Task: estimate the r²SCAN result for the Cu_Hf defect in zircon-type HfO₄Si (remark: the spin is unsure; this charge state isn't settled).
Answer: on-site magnetic moment of Cu in the 0 charge state, integrated over the PAW sphere 0.98 Bohr magnetons